Ag7Cu2 (space group P-1), (100) surface, 4.8 Å film
functional: PBEsol
remark: doubtful: a label or description may not fit the structure that was computed
workfunction: 4.25 eV

Zr4Ag3 (space group I4/mmm)
functional: r2SCAN
electronic DOS in a window of about ±0.2 eV centered on the Fermi energy: 0.542 states/eV per atom

Ta5Cu4Ge4 (space group P-1), Nb substituting for Ta (11-fold site), 1 in 10
functional: r2SCAN
substitutional energy: -0.33 eV

Cr1 Mn1 V4 (space group P4/mmm, #123), neutral manganese-on-vanadium antisite defect (next to 1 Cr, 4 Mn and 9 V), 24-atom supercell
functional: r2SCAN
average nearest-neighbor outward relaxation at the defect site: -0.015 Å
maximum host-atom displacement Δr_max: 0.029 Å